Calculated properties

Al$_{2}$O$_{3}$(0001) (α phase, clean surface), surface Al atom (bonded to 3 O and H; 0.4 Å above the adsorbate-free surface's top heavy atom) beside intact adsorbed SiHCl3, 0.73 nm⁻² coverage by r²SCAN ΔSCF on r²SCAN+rVV10 geometries (remark: its lab check passed, but had no case like this; its calibration, in a metal, may not carry over; at best metastable, as a reacted form is lower; a bond of the surface opens) -> Al 2p3/2 binding energy (referenced to the vacuum level of the adsorbate-free surface, calibrated to one measured line) 79.02 eV